First-principles data

Within r²SCAN, an O atom (bonded to 1 In and 2 Ga; 3.14 Å from the defect) at an O vacancy (charge +2; the missing O was bonded to 1 In, 1 Ga and 1 Zn; nearest metals Zn at 2.0 Å, Ga at 2.3 Å, In at 2.5 Å, Ga at 3.1 Å and Ga at 3.3 Å) in InGaZnO4 (amorphous) (remark: not checked against measurements; a learned potential made the glass; without the cell's charged background, about 0.2 eV higher per unit of positive charge; with the core hole its sign may differ) is found to have an initial-state contribution to the O 1s binding energy shift from the average over O atoms in the defect-free film of 0.58 eV and an initial-state oxygen 1s core-electron binding energy minus that of the same atom without the defect of 0.43 eV.
Within PBEsol + Boltzmann transport with a constant mean free path, Nb5 Te4 in I4/m, #87 (crystal structure from r2SCAN) (remark: the same calculation in r2SCAN missed its lab check; the mean Hall coefficient's sign depends on the scattering that is assumed) is found to have a 295 K ordinary Hall coeff. (low field, B along a, − for electrons, + for holes) of 0.331 ×10⁻¹⁰ m³/C, a weak-field ordinary Hall constant at 295 K for a c-axis field (positive if hole-like) of 1.72 ×10⁻¹⁰ m³/C and an orientationally averaged weak-field ordinary Hall coefficient at 295 K of 0.793 ×10⁻¹⁰ m³/C.
A C atom (bonded to H, 2 C and Ir; C-C 1.44 Å, C-Ir 2.18 Å; one of 2 alike) of gaseous (1,3-cyclohexadiene)(methylcyclopentadienyl)iridium (Ir(MeCp)(chd)) (free molecule) was studied in r²SCAN+rVV10, where its C-H bond distance equals 1.08 Å.
Within HISS, the molecular O2 interstitial defect in amorphous GaZnO (Ga/Zn = 1/1) (void-adjacent site whose q = 0 configuration is triplet O2 with neither O metal-bound) (remark: a learned potential made the glass; not checked against measurements, and a related check on crystals missed; one site in one model) is found to have an effective correlation energy U_eff of -0.04 eV.
Within harmonic transition-state theory on optB88-vdW//rev-vdW-DF2, the reaction Ru(cymene)(chd)* → Ru(cyclo[CH2CHCHCHCHCH])(cymene)* + H* on Ru(0001) precovered with 5.0 H per nm² (1.59 nm² cell, chd: 1,3-cyclohexadiene, cymene: p-cymene) (remark: the same calculation in rev-vdW-DF2 missed its lab check on clean surfaces' barriers; the search may have missed a lower arrangement of the layer; any barrier to entering the layer is left out; may be too fast, as any rise to the separated fragments isn't counted) is found to have a log10 of the reactive sticking coefficient at 300 °C, neglecting site blocking by the layer of 0.0.
Within r²SCAN+rVV10 on rescaled r²SCAN geometries, a F interstitial defect in Mo3Si (trimolybdenum silicide) in Pm-3n, #223 (1 bar F2 atmosphere, in the absence of compound formation) (remark: not checked against measurements) is found to have a log10 of the fluorine solubility (atoms per host atom) at 100 °C of -30.3, a log10 of the fluorine solubility (atoms per host atom) at 400 °C of -18.5 and a log10 of the fluorine solubility (atoms per host atom) at 800 °C of -13.0.
Within r²SCAN ΔSCF on r²SCAN+rVV10 geometries, a surface O atom (bonded to Si, and to Al of the adsorbate; 0.3 Å below the adsorbate-free surface's top heavy atom) beside the adsorbed product of the step O-H* + AlCl3 → O-AlCl2* + HCl on α-cristobalite SiO2(101) with 4.9 single silanols per nm² (coverage 0.61 per nm²) (remark: its lab check passed, but had no case like this; the product may have lower forms) is found to have an O 1s BE (vs. E_vac of the adsorbate-free surface, one-point calibration to experiment) of 537.12 eV, an O 1s core-level shift with respect to the substrate line of -0.85 eV, an O 1s BE shift from the substrate line (initial-state part only) of -0.76 eV and a final-state component of the O 1s CLS (referenced to the substrate line) of -0.09 eV.
Within r²SCAN, monoclinic (P21/c) Hf0.5Zr0.5O2 with Ge on 6.25% of the cation sites (clamped to the polar phase's (111) plane at 0% biaxial strain, in its own lowest orientation, one quasi-random Hf15Zr15Ge2O64 cell) (remark: not checked against measurements; the monoclinic phase is strongly distorted) is found to have a pseudocubic lattice parameter, shortest axis of 5.070 Å, a bpc (apc ≤ bpc ≤ cpc) of 5.172 Å and a longest pseudocubic lattice parameter of 5.409 Å.